First-principles data

When Au$_{2}$NaK$_{3}$Sb$_{2}$ (No. 6) is calculated with DFT (PBEsol), the hole mass (harmonic mean over directions) is 0.881 m_e, the shear modulus (Hill average) is 9.39 GPa, the Young's modulus (Hill average) is 24.51 GPa, the Poisson's ratio (Hill average) is 0.305 and the longitudinal speed of sound in a polycrystal is 2.532 km/s.
We ran GW (G0W0@r²SCAN) on AgCsO$_{2}$ (No. 47) and found that its calculated band gap is 2.35 eV.
When Sb$_{4}$SSe$_{5}$ (No. 12) is calculated with PET-OMAD-S (machine-learned potential) (remark: without LO-TO splitting), the highest zone-center phonon frequency is 206 cm⁻¹.
We ran r²SCAN+D3(BJ) on C$_{32}$H$_{34}$N$_{2}$O$_{2}$Se$_{2}$ (No. 2) and found that its volume is 9.0 Å³ per atom.
When TaRhNi4 (F-43m) (+2% biaxial strain in the (111) plane) is calculated with r²SCAN-L, the density of states within about 0.2 eV of the Fermi level is 1.122 states/eV per atom.
We ran MACE-MPA-0 (machine-learned potential) on Zn$_{2}$Ni$_{4}$Y$_{2}$La (No. 12) and found that its shear modulus (Hill average) is 29.93 GPa, its Young's modulus (Hill average) is 80.02 GPa, its Poisson's ratio (Hill average) is 0.337, its longitudinal speed of sound in a polycrystal is 4.242 km/s, its transverse speed of sound in a polycrystal is 2.105 km/s and its elastic Debye temperature is 265.3 K.
We ran DFT (PBEsol) on BiLa$_{4}$Mg$_{4}$As$_{3}$O$_{2}$ (No. 38) (on the lattice of Mg4La4BiSb3O2) and found that its bulk modulus is 49 GPa.
When H$_{2}$CdF$_{4}$ (No. 12) (at 5 GPa) is calculated with TASK, the calculated band gap is 7.33 eV.